{"formula": "alpha-Al2O3", "sg": "R-3c", "case": "Ge_Al–La_Al complex, minimum-energy configuration at every charge state", "xc": "HSE06", "remark": "not checked against measurements", "lowest eigenvalue of the elastic dipole tensor in charge state +1, with the Fermi level at the VBM (positive for lattice expansion) [eV]": 25.1, "intermediate principal value of the force dipole tensor (elastic dipole, positive for dilation of the crystal) in the +1 charge state, E_F at the valence band top [eV]": 33.8, "maximum principal elastic dipole, charge +1, E_F − E_VBM = 0 (positive for expansion) [eV]": 33.8}
{"formula": "4H-SiC", "sg": "P63mc", "case": "B on C's site next to S on C's site, in its lowest form at each charge", "xc": "HSE06", "remark": "not checked against measurements", "minimum principal component of the elastic dipole tensor for q = 0 (positive = expansive) [eV]": 20.0, "middle principal value of the elastic dipole tensor P_ij at q = 0 (positive = expands the crystal) [eV]": 21.8, "largest principal value of the elastic dipole tensor in charge state 0 (positive for lattice expansion) [eV]": 23.3}
{"formula": "diamond cubic Si", "case": "Au_Si–Mn_i complex, minimum-energy configuration at every charge state", "xc": "DD-r²SCAN", "lowest eigenvalue of the elastic dipole tensor in charge state +1, with the Fermi level at the VBM (positive for lattice expansion) [eV]": 3.6, "intermediate principal value of the force dipole tensor (elastic dipole, positive for dilation of the crystal) in the +1 charge state, E_F at the valence band top [eV]": 3.6, "maximum principal elastic dipole, charge +1, E_F − E_VBM = 0 (positive for expansion) [eV]": 13.2}
{"formula": "m-HfO2", "case": "Lu_Hf–W_Hf complex, minimum-energy configuration at every charge state", "xc": "r2SCAN", "remark": "not checked against measurements", "lowest eigenvalue of the elastic dipole tensor in charge state +1, with the Fermi level at the VBM (positive for lattice expansion) [eV]": -3.3, "intermediate principal value of the force dipole tensor (elastic dipole, positive for dilation of the crystal) in the +1 charge state, E_F at the valence band top [eV]": -1.1, "maximum principal elastic dipole, charge +1, E_F − E_VBM = 0 (positive for expansion) [eV]": 1.5}
{"formula": "α-quartz SiO2", "sg": "P3221", "case": "Al on Si's site next to interstitial Na, in its lowest form at each charge", "xc": "HSE06", "remark": "the supercell may bias an open shell's anisotropy; not checked against measurements", "lowest eigenvalue of the elastic dipole tensor in charge state +1, with the Fermi level at the VBM (positive for lattice expansion) [eV]": -1.7, "intermediate principal value of the force dipole tensor (elastic dipole, positive for dilation of the crystal) in the +1 charge state, E_F at the valence band top [eV]": 4.2, "maximum principal elastic dipole, charge +1, E_F − E_VBM = 0 (positive for expansion) [eV]": 11.9}
{"formula": "HfZrO4", "sg": "Pc", "case": "Al on Zr's site next to Y on Zr's site, an ordered alloy, in its lowest form at each charge", "xc": "HSE06", "remark": "not checked against measurements", "minimum principal component of the elastic dipole tensor for q = 0 (positive = expansive) [eV]": 4.1, "middle principal value of the elastic dipole tensor P_ij at q = 0 (positive = expands the crystal) [eV]": 6.4, "largest principal value of the elastic dipole tensor in charge state 0 (positive for lattice expansion) [eV]": 14.9}
{"formula": "wurtzite GaN", "sg": "P6_3mc", "case": "Li_Ga–Zn_Ga complex, minimum-energy configuration at every charge state", "xc": "DD-r²SCAN", "remark": "not checked against measurements", "lowest eigenvalue of the elastic dipole tensor in charge state -1, with the Fermi level at the VBM (positive for lattice expansion) [eV]": 4.1, "intermediate principal value of the force dipole tensor (elastic dipole, positive for dilation of the crystal) in the -1 charge state, E_F at the valence band top [eV]": 7.3, "maximum principal elastic dipole, charge -1, E_F − E_VBM = 0 (positive for expansion) [eV]": 7.9}
{"formula": "CaF2", "sg": "Fm-3m", "case": "Y on Ca's site next to interstitial F, in its lowest form at each charge", "xc": "HSE06", "remark": "the supercell may bias an open shell's anisotropy; not checked against measurements", "lowest eigenvalue of the elastic dipole tensor in charge state +1, with the Fermi level at the VBM (positive for lattice expansion) [eV]": 1.9, "intermediate principal value of the force dipole tensor (elastic dipole, positive for dilation of the crystal) in the +1 charge state, E_F at the valence band top [eV]": 4.4, "maximum principal elastic dipole, charge +1, E_F − E_VBM = 0 (positive for expansion) [eV]": 4.4}